Calculated properties

With CCSD(T)//ωB97X-D3(BJ), we obtain for dissociative attachment (e + AgCl → Ag + Cl⁻, gas phase) (remark: not checked against measurements) a thermochemical threshold Eth(0 K) of -0.40 eV.
Calculations on Al/Ni-terminated NiAl(110) with adsorbed CH3N(CH3)CH2C(CH3)O with optB88-vdW//rev-vdW-DF2 (remark: the same calculation in rev-vdW-DF2 missed its lab check on binding energies) yield a Gibbs adsorption energy within the harmonic approximation at 200 °C and 10 Pa of -0.08 eV, a Gibbs adsorption energy within the harmonic approximation at 300 °C and 10 Pa of 0.25 eV and a Gibbs adsorption energy within the harmonic approximation at 400 °C and 10 Pa of 0.57 eV.
Calculations on the gas-phase oxidative addition W(CO)5 + HCl → WHCl(CO)5 with r²SCAN-D4//ωB97X-D3(BJ) (remark: the same calculation in ωB97M-V missed its lab check on activation energies) yield an activation enthalpy at 298 K relative to the separated reactants on the singlet surface of -29.3 kJ mol⁻¹.
With transition-state theory on r²SCAN+rVV10, we obtain for a single Cu adatom on Cu(111) with Mg in a quarter of its top layer (remark: not checked against measurements; the added element's arrangement is assumed) a hop frequency per pathway in the easiest direction at 25 °C of 19 s⁻¹, a hop frequency per pathway in the easiest direction at 100 °C of 3900 s⁻¹, a hop frequency per pathway in the easiest direction at 250 °C of 1.6e+06 s⁻¹ and a hop frequency per pathway in the easiest direction at 400 °C of 4.7e+07 s⁻¹.
With r²SCAN-D4//ωB97X-D3(BJ), we obtain for the gas-phase dissociation Ta(NtBu)(NMe2)2 → Ta(NtBu)(NMe2) + NMe2 (remark: not checked against measurements) a bond strength (BDE, 0 K) of 3.93 eV.
Calculations on the reaction Nb(CH3)3Cl2(g) + Si3H8(g) → NbSi2(s) + SiCl2(g) + 5/2 H2(g) + 3 CH4(g) with r²SCAN+rVV10//rev-vdW-DF2 (remark: this method missed its lab check, putting depositions too far uphill) yield a ΔE_elec of reaction of -3.28 eV, a Gibbs free energy of reaction at 200 °C and 1 bar partial pressure of each gas of -5.37 eV, a Gibbs free energy of reaction at 300 °C and 1 bar partial pressure of each gas of -5.81 eV and a Gibbs free energy of reaction at 400 °C and 1 bar partial pressure of each gas of -6.24 eV.
Calculations on the second activated complex formed as F⁻ breaks the Si–O bond of Si(OH)F2-OSiH3 (a cluster mimicking SiO2) in aqueous solution (no further explicit waters, etchant at 1 mol/L, associative path; at this point: Si-O breaks and H transfer) with B3LYP-D4/C-PCM yield a silicon–oxygen separation along the bond to the leaving group of 2.558 Å and an absolute value of the imaginary frequency of 204 cm^-1.
Calculations on the gas-phase dissociative ionization e⁻ + AlH2(NH2) → AlH(NH2)⁺ + H + 2 e⁻ with ωB97M-V//ωB97X-D3(BJ) (remark: not checked against measurements) yield a thermochemical threshold Eth(0 K) of 10.43 eV.
With transition-state theory on rev-vdW-DF2//r²SCAN+rVV10, we obtain for MoF6 adsorbed on a full inhibitor layer of bis(dimethylamino)dimethylsilane (bound by SiMe2(NMe2)2 → SiC4H12N* + C2H6N*; 1.1 per nm²) on clean TiN (100) facet (cell footprint 1.78 nm², gas pressure set to 10 Pa) (remark: not checked against measurements; its electronic state is in doubt; with estimated vibrations) a log₁₀ of the equilibrium fractional surface coverage of the undissociated molecule at 400 °C, reactions excluded of 0.0.
With HSE06 (partly with r²SCAN force constants) + T-matrix and Boltzmann transport, we obtain for a carbon substitutional on gallium in zinc-blende GaP (space group F-43m) (defects of charge +1 at 1 × 10²⁰ cm⁻³, no scattering by free electrons or holes) (remark: the same calculation in r2SCAN missed its lab check on dopants that give free carriers; the defect's scattering is probably a little low) a κph at T = 200 K of 86.0 W/(m K), a κph at T = 400 K of 47.5 W/(m K) and a κph at T = 600 K of 33.1 W/(m K).
Calculations on an ordered monolayer of the thiol C18H38S (R-SH → RS* + H*, R = octadecyl, H* on a surface anion) on bare AlN(10-10) (3.24 molecules per nm², 1 per cell) with rev-vdW-DF2 (remark: this kind of calculation missed its lab check) yield a height of the monolayer's topmost atom above that of the uncoated surface, excluding hydrogen atoms of 16.0 Å.
Calculations on the gas-phase dissociation GeF4(OMe2) → GeF3(OMe2) + F with PBE0-D3(BJ)//ωB97X-D3(BJ) (remark: not checked against measurements) yield a bond strength (BDE, 0 K) of 5.03 eV.
Calculations on the initial uptake of tetrakis(dimethylamido)hafnium after the inhibitor trimethylamine (100 Pa; a layer with a one-molecule gap in each cell wherever it stays) on bare W(110) versus amorphous HfO2 with 6.7 OH per nm² (precursor at 10 Pa) with transition-state theory on r²SCAN+rVV10 (no better than guessing on published processes) (remark: this method missed its lab check on sticking probabilities; first steps on ideal surfaces, not a film's selectivity; one patch of a glass that a learned potential made; this approach missed its lab check on selectivity) yield a log10 uptake rate on W(110) minus log10 uptake rate on HfO2 at 150 °C of -9.0, a log10 uptake rate on W(110) minus log10 uptake rate on HfO2 at 250 °C of -9.4 and a log10 uptake rate on W(110) minus log10 uptake rate on HfO2 at 350 °C of -9.5.
Calculations on MoO2Cl2 adsorbed on a full inhibitor layer of butylamine (bound by BuNH2 + OH* → C4H10N* + H2O; 3.6 per nm²) on amorphous Al2O3 film surface with an areal OH density of 7.2/nm² (cell footprint 1.11 nm², gas pressure set to 10 Pa) with transition-state theory on HSE06-D3(BJ)//r²SCAN+rVV10 (remark: not checked against measurements; one patch of a glass that a learned potential made; the slab has a lower form; with estimated vibrations) yield a log₁₀ of the equilibrium fractional surface coverage of the undissociated molecule at 400 °C, reactions excluded of -5.2.
Calculations on an O atom (bonded to 1 In, 1 Ga and 2 Zn; 3.11 Å from the defect) at interstitial H (charge -1; as H on metal; nearest metals Zn at 1.6 Å, In at 2.1 Å, Zn at 2.1 Å, Ga at 3.0 Å and In at 3.2 Å) in amorphous InGaZnO4 of low density (4.75 g/cm³) with HSE06 on r²SCAN geometries (remark: such values missed their lab check; a learned potential made the glass; usually not the lowest form at this charge) yield a nuclear quadrupole coupling constant C_Q of ¹⁷O of -2.98 MHz.
Calculations on the product complex of the gas-phase silylation Cu(dmap)2 + SiH4 → Cu(SiH3)(dmap) + Hdmap (doublet; Hdmap: 1-dimethylamino-2-propanol, dmap: 1-dimethylamino-2-propoxide) with PBE0-D3(BJ)//ωB97X-D3(BJ) (remark: not checked against measurements) yield an enthalpy relative to the separated reactants at 298 K of 13.0 kJ mol⁻¹.
Calculations on SiH4* on rutile SnO2(110) fluorinated with 4.7 on-top and 4.7 bridging F per nm² (coverage 0.78 × 10¹⁴ cm⁻², molecular state) with r²SCAN+rVV10 (remark: at best metastable, as a reacted form is lower in r2SCAN+rVV10) yield an adsorption-induced deformation energy of the surface of 0.00 eV, an E_def(adsorbate) of 0.00 eV, a ΔE_int of the deformed adsorbate and slab of -0.22 eV, a nonlocal dispersion contribution to the adsorption energy of -0.13 eV, a change in zero-point energy upon adsorption of 0.04 eV and a highest adsorbate harmonic frequency of 2263 cm^-1.
With DFT (r2SCAN), we obtain for rock salt-type Al0.83Sc0.17N:Gd (16.7% of cations) (cell and ions relaxed to zero stress, single Al32Sc8Gd8N48 SQS cell) (remark: not checked against measurements) a lattice parameter a of 4.346 Å.
Calculations on the reaction TiBr2* → TiBr* + Br* on Si-terminated C54-TiSi2(111) with harmonic transition-state theory on optB88-vdW//rev-vdW-DF2 (remark: the same calculation in rev-vdW-DF2 missed its lab check on barriers) yield a log10(kf/s⁻¹) at 200 °C of 8.7, a log10(kf/s⁻¹) at 300 °C of 9.4, a log10(kf/s⁻¹) at 400 °C of 9.8 and a log10 of the reverse rate constant in s⁻¹ at 300 °C, per site at unit coverages of 11.0.
Calculations on In interstitial in a-Si2N2O (in charge state +1, mean value across supercells) with DD-PBE0 on r²SCAN geometries (remark: not checked against measurements; a learned potential made the glass; a lower path may be missing) yield a migration energy barrier to a distance of 10 Å, referenced to the lowest site of 4.39 eV.
With HSE06 on r²SCAN geometries, we obtain for an In atom (bonded to 5 O; to 6 O without the defect; 2.39 Å from the defect) at an O vacancy (charge 0; the missing O was bonded to 3 In and 1 Zn; nearest metals In at 1.9 Å, In at 2.0 Å, In at 2.4 Å, Zn at 2.7 Å and Ga at 3.6 Å) in amorphous InGaZnO_x (In/Ga/Zn molar ratio 4/1/1) (remark: such values missed their lab check, which had only other elements; a learned potential made the glass; it may ionize in a larger cell) a ¹¹⁵In quadrupole coupling C_Q (eQV_zz/h) of -380 MHz.
Calculations on the reaction Mo(cht)(CO)3 → C10H7MoO3* + H* (by C-H scission; Mo(cht)(CO)3 = tricarbonyl(cycloheptatriene)molybdenum) at a full inhibitor layer of bis(dimethylamino)dimethylsilane (bound by SiMe2(NMe2)2 → SiC4H12N* + C2H6N*; 1.3 per nm²) on clean tungsten (110) surface (cell footprint 1.48 nm², gas pressure set to 10 Pa) with transition-state theory on rev-vdW-DF2//r²SCAN+rVV10 (remark: not checked against measurements; from a constrained structure, not a true saddle; the inhibitors move aside, over an unknown barrier; the top may be a constrained point on the way into the layer; with estimated vibrations) yield a kB T² d ln k/dT for the reaction from the adsorbed state at 250 °C of 1.27 eV, a log10 of the rate constant from the adsorbed state in s⁻¹ at 250 °C of -3.4, a log10 kr (reverse reaction, kr in s⁻¹) at 250 °C of -1.9 and a log10 of the reaction probability per surface collision at 250 °C of -17.5.
With HSE06 on r²SCAN geometries, we obtain for an O atom (bonded to 2 In and 2 Zn; 3.76 Å from the defect) at interstitial H (charge -1; as a hydroxyl; nearest metals Zn at 2.3 Å, Ga at 2.3 Å, Zn at 2.6 Å, Zn at 2.7 Å and In at 2.7 Å) in amorphous InGaZnO_x (In/Ga/Zn molar ratio 4/2/3) (remark: such values missed their lab check; a learned potential made the glass; metals trap two of the electrons, and in HSE06 such forms are almost never as stable as charge +1) a nuclear quadrupole coupling constant C_Q of ¹⁷O of 2.78 MHz.
Calculations on gaseous MoO2(OMe)2⁺ (doublet, cation of: dimethoxodioxomolybdenum) with ωB97X-D3(BJ) yield a ZPE of 2.453 eV.
With r²SCAN + T-matrix and Boltzmann transport, we obtain for the tantalum interstitial in zinc-blende BAs (defects of charge +1 at 1 × 10²⁰ cm⁻³, no scattering by free electrons or holes) (remark: this method missed its lab check on dopants that give free carriers) an average phonon-defect relaxation rate 1/τ at 1.5 THz, force-constant change only of 6.2 ns⁻¹, an average phonon-defect relaxation rate 1/τ at 2 THz, force-constant change only of 30 ns⁻¹, an average phonon-defect relaxation rate 1/τ at 3 THz, force-constant change only of 140 ns⁻¹, an average phonon-defect relaxation rate 1/τ at 4 THz, force-constant change only of 180 ns⁻¹, an average phonon-defect relaxation rate 1/τ at 6 THz, force-constant change only of 130 ns⁻¹ and an average phonon-defect relaxation rate 1/τ at 8 THz, force-constant change only of 110 ns⁻¹.
Calculations on cleavage of free AlFBr⁺ into AlF and Br with the charge retained on the Br fragment with ωB97M-V//ωB97X-D3(BJ) (remark: not checked against measurements) yield a D(0 K) of 5.74 eV.
With r²SCAN + one-dimensional multiphonon theory with HSE06 coupling, we obtain for the platinum interstitial in α-quartz SiO2 (spin state with total moment 1 μB for defect charge +1 and 0 μB for defect charge 0) (remark: depends on where the coupling is taken; such values missed their lab check badly, and real capture can be far faster) a hole capture cross-section σp at 300 K via direct multiphonon emission, defect charge q = 0 before capture of 9.8e-18 cm².
Calculations on SiO* on Ru(0001) with rev-vdW-DF2 (remark: this method missed its lab check on binding energies) yield a Gibbs adsorption energy within the harmonic approximation at 200 °C and 10 Pa of -1.57 eV, a Gibbs adsorption energy within the harmonic approximation at 300 °C and 10 Pa of -1.32 eV and a Gibbs adsorption energy within the harmonic approximation at 400 °C and 10 Pa of -1.08 eV.
Calculations on the silyl-transfer reaction MoOCl4 + Si2H6 → MoO(SiH3)Cl3 + SiH3Cl in the gas phase with ωB97X-D3(BJ) yield a Mo-Si distance (new bond, first product) of 2.56 Å, a BO_Mayer(Mo–Si) of the new bond in product 1 of 0.85, a Hirshfeld charge q(Mo) in the first product of 0.70 e, a length of the new silicon–chlorine bond in the second reaction product of 2.05 Å, a Si–Cl Mayer bond order in the second product (new bond) of 1.13 and a Hirshfeld charge on Si in the second product of 0.34 e.
Calculations on the reaction O-H* + Hf(NMe2)4 → O-Hf(NMe2)3* + HNMe2 (first ligand exchange) on hydroxylated MgO(111) with 13.1 bridging OH per nm² (0.91 nm² supercell) with r²SCAN+rVV10 (remark: not checked against measurements) yield an energy of adsorption before reaction, with negative values for bound states of -1.07 eV, an overall reaction energy, from separated reactants to separated products of -1.98 eV, a reaction energy at the most stable site found, from separated reactants to separated products of -2.05 eV and a reaction energy from separated reactants to adsorbed products, before desorption of -1.98 eV.
Calculations on N on C's site next to a vacancy of Si in 3C-SiC (space group F-43m) (3C polytype, charge 0, spin 3/2, about C3v symmetry, nucleus: N with 3 Si at 1.78 Å, part of the defect, 3.45 Å from the atom with the most spin) with PBEsol on HSE06 geometries (remark: a state with opposed spins is lower; not HSE06's ground state) yield an isotropic ¹⁴N hfcc of 3.29 MHz, a dipolar hyperfine coupling T of ¹⁴N (A∥ = A_iso + 2T) of 1.50 MHz, a ¹⁴N quadrupole coupling constant e²qQ/h of -1.76 MHz and a Voronoi spin population of the atom of 0.094 electrons.
With RPBE on r²SCAN geometries, we obtain for the gold interstitial in Ta2N (space group P-31m) (remark: not checked against measurements) a dissolution energy of Au, referenced to bulk Au of 7.11 eV.